When RhPtO₄ [P2/m] is calculated with DFT (r2SCAN), the reflectance (450 nm) is 32 %, the reflectance (550 nm) is 27 %, the reflectance (633 nm) is 26 % and the reflectance (650 nm) is 27 %.
When La5Mg2Ru3 [I213] is calculated with DFT (r2SCAN), the reflectance (450 nm) is 58 %, the reflectance (550 nm) is 56 %, the reflectance (633 nm) is 55 % and the reflectance (650 nm) is 55 %.
We ran DFT (r2SCAN) on AgHf₂ [I4/mmm] and found that its reflectance (450 nm) is 53 %, its reflectance (550 nm) is 48 %, its reflectance (633 nm) is 54 % and its reflectance (650 nm) is 55 %.
We ran DFT (r2SCAN) on ZnAu₆Hf₂ [C2/m] and found that its reflectance (450 nm) is 49 %, its reflectance (550 nm) is 48 %, its reflectance (633 nm) is 49 % and its reflectance (650 nm) is 50 %.
When Bi₄BaO₆Cl₂ [I4/mmm] is calculated with r²SCAN+rVV10, the reflectance (450 nm) is 20 %, the reflectance (550 nm) is 19 %, the reflectance (633 nm) is 19 % and the reflectance (650 nm) is 19 %.
When W₃Y₂Si₄ [P2₁/c] is calculated with DFT (r2SCAN), the reflectance (450 nm) is 46 %, the reflectance (550 nm) is 47 %, the reflectance (633 nm) is 50 % and the reflectance (650 nm) is 50 %.
When WCaB₃ [P2₁/m] is calculated with DFT (r2SCAN), the reflectance (450 nm) is 48 %, the reflectance (550 nm) is 48 %, the reflectance (633 nm) is 50 % and the reflectance (650 nm) is 50 %.
When Pd₃Ba₂Si₅ [Ibam] is calculated with DFT (r2SCAN), the reflectance (450 nm) is 42 %, the reflectance (550 nm) is 47 %, the reflectance (633 nm) is 51 % and the reflectance (650 nm) is 52 %.
When Y4CuAg2Al [R-3m] is calculated with DFT (r2SCAN), the reflectance (450 nm) is 40 %, the reflectance (550 nm) is 44 %, the reflectance (633 nm) is 48 % and the reflectance (650 nm) is 48 %.
We ran r²SCAN+rVV10 on BiSn2S4 [R-3m] and found that its reflectance (450 nm) is 44 %, its reflectance (550 nm) is 46 %, its reflectance (633 nm) is 42 % and its reflectance (650 nm) is 42 %.
When 1T-VSe₂ is calculated with r²SCAN+rVV10, the reflectance (450 nm) is 32 %, the reflectance (550 nm) is 44 %, the reflectance (633 nm) is 47 % and the reflectance (650 nm) is 47 %.
We ran DFT (r2SCAN) on InCu₃Pd₄ [I4/mmm] and found that its reflectance (450 nm) is 55 %, its reflectance (550 nm) is 60 %, its reflectance (633 nm) is 63 % and its reflectance (650 nm) is 63 %.